Computed values

[revTPSS] KNaBiNbO6 (space group F-43m) (remark: doubtful: the cell and its end members may not have kept one structure): mixing enthalpy with respect to Fm-3m K2BiNbO6 and Fm-3m Na2BiNbO6 = 1.475 meV atom⁻¹